Q: What does DFT-r2SCAN give for Au$_{2}$PdCu$_{3}$ (space group P4/mmm)?
A: The DOS within ~0.4 eV of E$_{F}$ is 0.285 states/eV per atom.